First-principles data

Sn2Nb2O7 (C2/m), (11-1) surface, ending in 2 O over SnNb
functional: DFT (r2SCAN)
filled surface-state position with respect to the VB maximum: 0.12 eV
directionally averaged tensile surface stress: -1.1 N/m

BaSb2F8(100) (C2/m, #12), F termination above Sb
functional: r2SCAN+rVV10
filled surface-state position with respect to the VB maximum: 0.20 eV
directionally averaged tensile surface stress: 0.6 N/m

TiLa2CaO6(111) (P2_1/c, #14), O termination above O and 2 O
functional: DFT (r2SCAN)
filled surface-state position with respect to the VB maximum: 0.26 eV
directionally averaged tensile surface stress: 1.3 N/m

wadsleyite (Mg2SiO4) (Imma), (001) surface, ending in half a plane of Mg4O4 over 2 O
functional: DFT (r2SCAN)
filled surface-state position with respect to the VB maximum: 0.40 eV
unoccupied surface-state position below the conduction band edge: 1.05 eV
directionally averaged tensile surface stress: 0.6 N/m

YAgTeS (R-3m), (0001) surface, ending in Ag over Te
functional: r2SCAN+rVV10
filled surface-state position with respect to the VB maximum: 0.41 eV
directionally averaged tensile surface stress: -1.7 N/m

dolomite-type MgSnB2O6(01-12), a half layer of B2O2 termination above 2 O
functional: DFT (r2SCAN)
filled surface-state position with respect to the VB maximum: 0.52 eV
directionally averaged tensile surface stress: 0.8 N/m

2H-BaNiO3 (P63/mmc), (10-10) surface, ending in Ba over O
functional: r2SCAN+U
filled surface-state position with respect to the VB maximum: 0.16 eV
directionally averaged tensile surface stress: 1.2 N/m

FeSeO3F(100) (P2_1/c, #14), O termination above FeO
functional: r2SCAN+U
filled surface-state position with respect to the VB maximum: 0.25 eV
directionally averaged tensile surface stress: 0.9 N/m

IrGd6O12(10-11) (R-3, #148), O termination above O and Gd
functional: DFT (r2SCAN)
filled surface-state position with respect to the VB maximum: 0.51 eV
directionally averaged tensile surface stress: -0.8 N/m

K2Te3(100) (Pnma, #62), Te termination above K2Te
functional: r2SCAN+rVV10
filled surface-state position with respect to the VB maximum: 0.20 eV
directionally averaged tensile surface stress: 0.0 N/m

Ta3InO9(10-2) (P2_1/m, #11), 2 O termination above 2 O and O
functional: DFT (r2SCAN)
filled surface-state position with respect to the VB maximum: 0.60 eV
directionally averaged tensile surface stress: -0.1 N/m

Al2BaSi3O4N4(130) (Cmc2_1, #36), AlON2 termination above Si
functional: DFT (r2SCAN)
filled surface-state position with respect to the VB maximum: 0.14 eV
unoccupied surface-state position below the conduction band edge: 0.74 eV
directionally averaged tensile surface stress: 0.1 N/m

CuErSrS3(011) (Cmcm, #63), Cu termination above S
functional: DFT (r2SCAN)
remark: 4f levels left out
filled surface-state position with respect to the VB maximum: 0.67 eV
directionally averaged tensile surface stress: 1.2 N/m

Ta3YN6(10-3) (P2_1/m, #11), N termination above N and N
functional: DFT (r2SCAN)
filled surface-state position with respect to the VB maximum: 0.12 eV
directionally averaged tensile surface stress: 3.1 N/m

CrCuNa2F7(110) (Pnma, #62), a half layer of F termination above F, F, 2 F, 2 F, Na4Cu2Cr2, 2 F, 2 F, F, F and 2 F
functional: r2SCAN+U
filled surface-state position with respect to the VB maximum: 0.42 eV
directionally averaged tensile surface stress: 0.9 N/m

HT-clinoenstatite MgSiO3(010), a half layer of O termination above Mg
functional: DFT (r2SCAN)
filled surface-state position with respect to the VB maximum: 0.66 eV
unoccupied surface-state position below the conduction band edge: 0.21 eV
directionally averaged tensile surface stress: 0.7 N/m

Au2NiF8(010) (P2_1/c, #14), F termination above AuF2 (out of AuF3), F (out of AuF3) and Ni
functional: r2SCAN+U
filled surface-state position with respect to the VB maximum: 0.66 eV
directionally averaged tensile surface stress: -0.2 N/m

barium monoferrite (Fe2BaS4), (100) surface, S termination above S and BaFe2
functional: DFT (r2SCAN)
filled surface-state position with respect to the VB maximum: 0.14 eV
directionally averaged tensile surface stress: 0.9 N/m

weberite-type NbGd3O7(011) (C222_1, #20), O termination above O and O
functional: DFT (r2SCAN)
filled surface-state position with respect to the VB maximum: 0.12 eV
directionally averaged tensile surface stress: 2.6 N/m

zircon VLuO4(110), 2 O termination above LuV
functional: DFT (r2SCAN)
filled surface-state position with respect to the VB maximum: 0.39 eV
directionally averaged tensile surface stress: 1.9 N/m

SnSrSiO5(130) (C2/c, #15), 2 O termination above O
functional: DFT (r2SCAN)
filled surface-state position with respect to the VB maximum: 1.28 eV
unoccupied surface-state position below the conduction band edge: 1.18 eV
directionally averaged tensile surface stress: 1.4 N/m

ZnLaSbO(100) (P4/nmm, #129), ZnLaSbO termination above ZnLaSbO
functional: DFT (r2SCAN)
filled surface-state position with respect to the VB maximum: 0.21 eV
directionally averaged tensile surface stress: 0.0 N/m

orthorhombic GeS(001), S termination above Ge
functional: r2SCAN+rVV10
filled surface-state position with respect to the VB maximum: 0.15 eV
directionally averaged tensile surface stress: 0.7 N/m

VGa3O7(11-20) (R3m, #160), GaO termination above O
functional: DFT (r2SCAN)
filled surface-state position with respect to the VB maximum: 0.85 eV
directionally averaged tensile surface stress: 5.1 N/m